Computed values

Crystal & Space group & Case & Method & Remark & Surface energy per unit area [J/m^2] \\
\hline
Mg₄In₂N(110) surface & I4₁/amd, #141 & 6.2-Å-thick slab & LDA & doubtful: it includes the strain energy of another functional's geometry & 1.04 \\
HfAuIn(112̄0) surface & P6̄m2, #187 & 9.3-Å-thick slab & GGA-PBEsol & - & 1.34 \\
Al₅P₃As₂(100) surface & C2, #5 & 13.2-Å-thick slab & r²SCAN & - & 1.62 \\
MgNi₆In₅(100) surface & C2/m, #12 & 13.1-Å-thick slab & r²SCAN & - & 1.10 \\
VCuAl(100) surface & P4/nmm, #129 & 7.6-Å-thick slab & HSE & doubtful: it includes the strain energy of another functional's geometry & 2.12 \\
Ga₂Al₃As₂Sb₃(112̄0) surface & R3m, #160 & 6.3-Å-thick slab & GGA-PBEsol & - & 0.63 \\
SrY₂Ni₄Ga₂(110) surface & C2/m, #12 & 7.6-Å-thick slab & PET-OMat-S (machine-learned potential) & - & 1.22 \\
Ru₃CuAl₈(010) surface & Immm, #71 & 12.5-Å-thick slab & BEEF-vdW & doubtful: it includes the strain energy of another functional's geometry & 1.70 \\
Au₃In₃Sb(101̄1) surface & R3̄, #148 & 13.2-Å-thick slab & HSE & doubtful: it includes the strain energy of another functional's geometry & 0.48 \\
LaRhGa(100) surface & P4/nmm, #129 & 8.6-Å-thick slab & PET-MAD-S 1.6 (machine-learned potential) & - & 1.05 \\
IrSnSe(110) surface & P2₁/c, #14 & 8.6-Å-thick slab & HSE & doubtful: it includes the strain energy of another functional's geometry & 1.38 \\
PtAuAg₂(112̄0) surface & R3̄m, #166 & 7.0-Å-thick slab & r²SCAN & - & 1.29 \\